Calculated properties

Compound & Theory & Remark & Result \\
\hline
loss of one Cl atom from adsorbed Al(CH$_3$)Cl$_2$ to the Al/Sc-terminated Al$_3$Sc(111) surface, leaving Al(CH$_3$)Cl* and Cl* & harmonic transition-state theory on r²SCAN+rVV10//rev-vdW-DF2 & the same calculation in rev-vdW-DF2 missed its lab check on barriers & log10 k$_f$(200 °C) in s⁻¹ 11.5; log10 k$_f$(300 °C) in s⁻¹ 11.6; log10 k$_f$(400 °C) in s⁻¹ 11.7; lg(k$_{rev}$/s⁻¹) at 300 °C, site-normalised, unit coverages 9.4; log₁₀ of the surface reaction probability per collision from the gas phase at 300 °C 0.0 \\
the reaction MoOBr* → MoO* + Br* on Si-terminated tetragonal MoSi2(112) & harmonic transition-state theory on optB88-vdW//rev-vdW-DF2 & the same calculation in rev-vdW-DF2 missed its lab check on barriers & log10 k$_f$(200 °C) in s⁻¹ 6.2; log10 k$_f$(300 °C) in s⁻¹ 7.3; log10 k$_f$(400 °C) in s⁻¹ 8.1; lg(k$_{rev}$/s⁻¹) at 300 °C, site-normalised, unit coverages 9.2 \\
reaction Al(C2H5)2(Cp)* → Al(C2H5)(Cp)* + C2H5* on Al-terminated θ-CuAl2(001) & harmonic transition-state theory on RPBE//rev-vdW-DF2 & the reactant is unbound in this method, so this means little & log10 k$_f$(200 °C) in s⁻¹ 11.6; log10 k$_f$(300 °C) in s⁻¹ 11.8; log10 k$_f$(400 °C) in s⁻¹ 12.0 \\
the reaction RuH2(PF3)4* + H* → RuH(PF3)4* + H2* on Ru(0001) & harmonic transition-state theory on RPBE//rev-vdW-DF2 & an adsorbed state has a lower form, perhaps behind a barrier; only an estimate, as no saddle converged & log10 of the forward rate coefficient in s⁻¹ per surface site at 200 °C, for unit coverages of the reactants 6.2; log10 of the forward rate coefficient in s⁻¹ per surface site at 300 °C, for unit coverages of the reactants 7.3; log10 of the forward rate coefficient in s⁻¹ per surface site at 400 °C, for unit coverages of the reactants 8.0 \\